## Y5InSe4 [I4/m], neutral Y interstitial, 30-atom cell, from the pure elements
r2SCAN-L results
remark: doubtful: it includes the strain energy of another functional's geometry
defect formation energy: 4.66 eV

## Ba5Pd2Sn [Fmmm], neutral H interstitial, 32-atom cell, from the pure elements
PET-OMat-S (machine-learned potential) results
defect formation energy: -0.67 eV

## Nb2MoAl3N6 [P3m1], neutral H interstitial, 48-atom cell, from the pure elements
r2SCAN+rVV10 results
remark: doubtful: the cells may differ in a second way, such as a distortion that only some of them made, so their differences needn't come from the stated change
defect formation energy: -0.85 eV

## rhombohedral Al₂Ta₂Ti₃C₃ [R3m], neutral carbon vacancy (site 3 of 3), pure-element reservoirs, 40-atom supercell
PET-MAD-S 1.6 (machine-learned potential) results
defect formation energy: 3.30 eV

## monoclinic Mo₅WC₃ [Cm], neutral molybdenum vacancy (site 4 of 5), pure-element reservoirs, 36-atom supercell
PET-OMat-S (machine-learned potential) results
defect formation energy: 2.51 eV

## cubic In₂Y₆O [Fm3̄m], neutral yttrium vacancy, pure-element reservoirs, 36-atom supercell
LDA results
remark: doubtful: it includes the strain energy of another functional's geometry
defect formation energy: 1.81 eV

## trigonal VTaN [P3m1], neutral nitrogen self-interstitial, pure-element reservoirs, 27-atom supercell
r2SCAN results
defect formation energy: -0.95 eV

## trigonal ordered Sn₀.₃₇₅Ge₀.₂₅Si₀.₃₇₅ [P3m1], neutral antisite silicon on the germanium sublattice (next to 4 Si), pure-element reservoirs, 32-atom supercell
r2SCAN+SOC results
remark: doubtful: it includes the strain energy of another functional's geometry
defect formation energy: 0.09 eV